Ti4O5 (I4/m), Pb substituting for Ti, 1 in 16 by DFT (r2SCAN) => cell parameter along the c axis 4.129 Å, mean dopant–neighbour distance over the 6 closest atoms 2.405 Å, relative change in volume per atom 5.366 %
NaAuC2 (P-6m2) by DFT-PBEsol (remark: doubtful) => cell parameter along the c axis 5.177 Å
SrPdBi$_{2}$O$_{6}$ (R3), Pt substitutional on Pd (Pt$_\text{Pd}$), substituted fraction x = 1/4 by DFT (r2SCAN) (remark: doubtful: the cells may differ in a second way, such as a distortion that only some of them made, so their differences needn't come from the stated change) => cell parameter along the c axis 14.98 Å, relative change in volume per atom 1.353 %
BaMgGe (Pnma) by DFT (r2SCAN) (remark: doubtful) => cell parameter along the c axis 8.674 Å
SnGe$_{3}$Te$_{4}$ (R3m), Hg substitutional on Ge (Hg$_\text{Ge}$), substituted fraction x = 1/12 by DFT (r2SCAN) (remark: doubtful) => cell parameter along the c axis 11.39 Å, mean dopant–neighbour distance over the 6 closest atoms 3.318 Å
IrCo2Ni (P4/mmm), Mn substituting for Co, 25% Mn by DFT (r2SCAN) => cell parameter along the c axis 3.680 Å, mean dopant–neighbour distance over the 12 closest atoms 2.576 Å, relative change in volume per atom 1.851 %
Sr$_{3}$Pd$_{2}$Al$_{9}$ (Immm), Sn substitutional on Al (Sn$_\text{Al}$) (4-fold site), Sn doping level: 3.7% by DFT (r2SCAN) => cell parameter along the c axis 12.85 Å
La$_{6}$MoO$_{12}$ (R$\bar{3}$), S substitutional on O (S$_\text{O}$) (next to 1 Mo), S doping level: 4.17% by hybrid DFT (HSE06) => cell parameter along the c axis 10.05 Å, avg. dopant–NN distance 2.542 Å, relative change in volume per atom 3.228 %
rutile SnO$_{2}$ (P4$_{2}$/mnm), Si substitutional on O (Si$_\text{O}$), substituted fraction x = 1/16 by hybrid DFT (HSE06) => cell parameter along the c axis 3.273 Å, mean dopant–neighbour distance over the 3 closest atoms 2.216 Å, relative change in volume per atom 6.255 %
AgCu$_{5}$Zn$_{4}$ (P4/mmm), Au substitutional on Ag (Au$_\text{Ag}$), substituted fraction x = 1/4 by DFT (r2SCAN) (remark: doubtful: two programs disagree under PBEsol) => cell parameter along the c axis 15.70 Å
red lead (Pb$_{3}$O$_{4}$), P substitutional on O (P$_\text{O}$) (site 2 of 2), substituted fraction x = 1/16 by DFT (r2SCAN) => cell parameter along the c axis 6.730 Å, mean dopant–neighbour distance over the 3 closest atoms 2.660 Å, relative change in volume per atom 2.003 %
ScAg$_{4}$ (I4/m), Pb substitutional on Ag (Pb$_\text{Ag}$), Pb doping level: 25% by DFT (r2SCAN) => cell parameter along the c axis 4.900 Å, mean dopant–neighbour distance over the 12 closest atoms 3.132 Å, relative change in volume per atom 13.24 %